Computed values

PBEsol on HSE06 geometries gives a Pt substitutional on Al in wurtzite aluminum nitride (charge -2, spin 1/2, about C1 symmetry, nucleus: Al with 4 N at 1.82 to 1.90 Å, 3.02 Å from the atom with the most spin) a ²⁷Al quadrupolar coupling constant of -4.84 MHz and a Voronoi spin population of the atom of 0.012 electrons. hybrid DFT (HSE06) gives a defect pair of an Y substitutional on Al and interstitial O in alpha-aluminium oxide [R-3c, no. 167] (charge +1, spin 1/2, about C1 symmetry, nucleus: Al with 6 O at 1.79 to 2.09 Å, 2.71 Å from the atom with the most spin) a ²⁷Al quadrupolar coupling constant of 4.28 MHz, an asymmetry parameter η of 0.61 and a Voronoi spin population of the atom of 0.001 electrons.